Computed values

* tetragonal Hf3ScAg4 in I4mm: HSE12 cell volume per atom 20 Å^3/atom
* trigonal manganese diselenide in P-3m1, lattice fixed to that of MnS2: rVV10 lowest zone-centre optic mode frequency (negative when imaginary) 154.0 cm^-1